DFT results

Crystal & Functional & Result \\
\hline
Bi hop via Si³⁺-O-Si⁴⁺ at the Si(111)–SiO$_2$ interface (model A, crossing site 33, ∠Si-O-Si = 149°, ε = -3.8%) & PET-MAD (a learned potential) & formation energy with the atom's chemical potential taken in crystalline Si 3.27 eV; energy difference for the hop (final minus initial) 3.40 eV \\
oxygen on Be(0001) & r²SCAN (VASP) & adsorption energy of oxygen at a coverage of 1/4 ML -3.98 eV; energy of adsorption of additional oxygen from 1/4 up to 1/2 monolayer coverage -3.73 eV; incremental adsorption energy of O from 1/2 to 1 ML coverage -1.95 eV; out-of-plane O vibration frequency at 1/4 monolayer 492 cm-1 \\
oxygen on a monolayer of Mo on W(110), after 3 L of O2 at 300 K & the mean of r²SCAN and BEEF-vdW & differential adsorption energy ΔE$_{diff}$ of the last O adatoms -4.02 eV; average O adsorption energy -4.15 eV \\
S in a void on the film side of the a-Ti$_{0.62}$(Si,Ge)0.38/Si$_{0.5}$Ge$_{0.5}$ interface (sample 3, site 3, coordinated by 4 Ti, 2 Ge and 1 Si) & r²SCAN (VASP, relaxed) & segregation energy ΔE$_{seg}$ vs. bulk -1.81 eV; electron SBH shift 0.015 eV; added volume ΔV from the dopant 16.3 Å³ \\
substitutional In on Si site 1 of plane 2, with 4 Si nearest neighbors, in sample 1 of an amorphous Ti$_{0.62}$Si$_{0.38}$ contact to Si & r2SCAN & added volume ΔV from the dopant 7.79 Å³; energy remaining after the dopant is removed 0.0013 eV; magnitude of the volume change remaining once the dopant is removed 0.24 Å³ \\
sample 3 of an amorphous Ti$_{0.33}$Si$_{0.67}$ contact to Si with C inserted in a void within the film (site 1, without neighbours) & r²SCAN (VASP, relaxed) & segregation energy ΔE$_{seg}$ vs. bulk -0.182 eV; electron SBH shift -0.151 eV; added volume ΔV from the dopant 1.66 Å³ \\
Se substituting for Si in the film (site 10, 4 Ti and 2 Si neighbors) of the amorphous Ti$_{0.50}$Si$_{0.50}$/Si contact (wide sample 5) & PET-MAD (a learned potential, unrelaxed) & segregation energy ΔE$_{seg}$ vs. bulk -1.90 eV \\
a Σ5(210) grain boundary in Cu with S in hole 2, in a 2-fold cell & LDA (SIESTA, on a learned potential's structure, single-ζ) & specific resistance γ$_R$ 0.6396 fΩ m² \\
AlF + H$_3$Sn–SnH$_3$ insertion reaction & CCSD(T) (PySCF, jul-cc-pV(D+d)Z) & activation barrier for insertion 104.69 kJ/mol; product energy relative to separated reactants -47.75 kJ/mol; singlet–triplet separation of the inserting reagent 317.12 kJ/mol \\
As migration along the O-Si⁴⁺-O path at the Si(111)/SiO$_2$ interface (model D, around site 9, Si-O-Si angles 131° and 155°) & PET-MAD (a learned potential) & formation energy with the atom's chemical potential taken in crystalline Si 3.86 eV; energy difference for the hop (final minus initial) 0.795 eV \\
lithium diffusion via the Si⁰–Si²⁺–O pathway at the SiO$_2$/Si(001) interface (model B, entry 30, d(Si–Si) = 2.37 Å, ∠Si–O–Si = 143°, charge q = +1) & PET-MAD (a learned potential) & energy difference for the hop (final minus initial) -0.702 eV; migration energy barrier 0 eV \\
Se_Ge substitutional defect with 1 Ti, 2 Ge and 1 Si nearest neighbors at site 3 in plane 1 of Si$_{0.5}$Ge$_{0.5}$/a-Ti$_{0.33}$(Si,Ge)0.67 interface sample 2 & r2SCAN & added volume ΔV from the dopant 4.23 Å³; energy remaining after the dopant is removed -0.00047 eV; magnitude of the volume change remaining once the dopant is removed 0.11 Å³ \\
Σ5(310) grain boundary in molybdenum with phosphorus occupying interstice 1 and chlorine replacing the host atom at the spacious site & r2SCAN & grain boundary segregation energy per defect -1.96 eV; specific grain-boundary energy -2.16 J/m²; grain-boundary free volume 1.90 Å; specific resistance γ$_R$ 1.309 fΩ m² \\
Ga for Si in plane 1 (site 1, with 2 Ge and 2 Si as neighbours) at a contact of amorphous Ti0.33(Si,Ge)0.67 on Si0.5Ge0.5, sample 2 & r²SCAN (our DFT code, unrelaxed) & segregation energy ΔE$_{seg}$ vs. bulk -0.216 eV; electron SBH shift 0.222 eV \\
Ge hopping along Si³⁺-Se(for O)-Si⁴⁺ at a Si(110)/SiO2 interface, model A (across 1: Si-O-Si 125°) at +4.0% strain & PET-MAD (a learned potential) & energy difference for the hop (final minus initial) -2.13 eV; migration energy barrier 0.825 eV \\
tin dopant replacing silicon at film site 2, next to 5 Zr and 1 Si atoms, in sample 2 of an amorphous Zr$_{0.50}$Si$_{0.50}$ contact to silicon & r²SCAN (VASP, relaxed, spin orbit: False) & segregation energy ΔE$_{seg}$ vs. bulk 0.151 eV; electron SBH shift -0.0239 eV; added volume ΔV from the dopant 4.75 Å³ \\